r2SCAN run on Sr₂Pd₃Ge in R-3m, No. 166, neutral Sr vacancy, relative to the pure elements, supercell of 24 atoms finished: E_form = 0.75 eV
LDA run on Cu₄Hf₃Sn₄ in I-42m, No. 121, neutral Cu vacancy, relative to the pure elements, supercell of 33 atoms (remark: doubtful: it includes the strain energy of another functional's geometry) finished: E_form = 1.43 eV
PBEsol run on SrAuBiSe3 in P21/m, neutral Sr-on-Bi antisite, 24-atom cell, from the pure elements finished: E_form = -2.48 eV
r²SCAN+rVV10 run on SrCrF₅ in C2/c, No. 15, neutral F vacancy (site 1 of 3), relative to the pure elements, supercell of 28 atoms finished: E_form = 5.62 eV
r2SCAN run on HfNi₂As₂ in P-3m1, No. 164, neutral Hf-on-Ni antisite, relative to the pure elements, supercell of 30 atoms finished: E_form = 0.03 eV
LDA run on MgAg₅Ga₆ in C2/m, No. 12, neutral Mg-on-Ga antisite (site 2 of 2), relative to the pure elements, supercell of 36 atoms (remark: doubtful: it includes the strain energy of another functional's geometry) finished: E_form = -0.38 eV
r²SCAN+SOC run on MgZr₃Rh₄ in R-3m, No. 166, neutral Mg-on-Rh antisite (14-fold site), relative to the pure elements, supercell of 32 atoms (remark: doubtful: it includes the strain energy of another functional's geometry) finished: E_form = 1.72 eV
r²SCAN+D3(BJ)-ATM run on Mg₂Zn₂STe₃ in Pm, No. 6, neutral Zn vacancy (site 2 of 2), relative to the pure elements, supercell of 32 atoms (remark: doubtful: it includes the strain energy of another functional's geometry) finished: E_form = 3.14 eV
PBEsol run on Au₈CuIn₂ in Immm, No. 71, neutral Au-on-In antisite, relative to the pure elements, supercell of 33 atoms finished: E_form = 0.61 eV
r2SCAN run on Mg3Pt12Bi in P4/mmm, neutral Pt vacancy (site 1 of 5), 32-atom cell, from the pure elements finished: E_form = 2.05 eV
HSE06 run on Hf₄AuGeN₂ in P-6m2, No. 187, neutral Au vacancy, relative to the pure elements, supercell of 32 atoms (remark: doubtful: it includes the strain energy of another functional's geometry) finished: E_form = 2.46 eV
PET-OMat-S (machine-learned potential) run on TlSe-type KInS₂, neutral interstitial K, relative to the pure elements, supercell of 32 atoms finished: E_form = 1.03 eV